Simulation summary

Crystal & Symmetry & Case & Method & Remark & Result \\
\hline
mullite-type Ga4Bi2O9 & - & - & r²SCAN & - & Δa/a0 in percent at a ΔV/V0 of 1% 0.44; per cent change in b-axis length for a unit-cell volume change of 1 per cent 0.31; Δc/c (%) per 1% ΔV/V 0.25 \\
Mo2La2O9 & #1 & electron transport & r²SCAN + spin-orbit coupling & The electrons are so heavy that they may hop rather than move in bands, which the calculation assumes & Seebeck coefficient at 600 K and a carrier concentration of 1e+18 cm⁻³ -740 μV K⁻¹; Seebeck coefficient at 600 K and a carrier concentration of 1e+19 cm⁻³ -541 μV K⁻¹; Seebeck coefficient at 600 K and a carrier concentration of 1e+20 cm⁻³ -342 μV K⁻¹; Seebeck coefficient at 600 K and a carrier concentration of 1e+21 cm⁻³ -138 μV K⁻¹ \\
NbSiO4 & #141 & - & r²SCAN & - & one-dimensional rms displacement of Nb atoms at 298 K 0.050 Å; one-dimensional rms displacement of Si atoms at 298 K 0.056 Å; one-dimensional rms displacement of O atoms at 298 K 0.077 Å \\
BiMgBa2Sb & #36 & at 300 K & r²SCAN+rVV10 & - & a-axis κph within one 100 nm crystallite 1.5 W/(m K); lattice thermal conductivity along the b axis within a single 100 nm grain 0.72 W/(m K); single-grain lattice thermal conductivity κl (c axis, 100 nm grain) 1.1 W/(m K) \\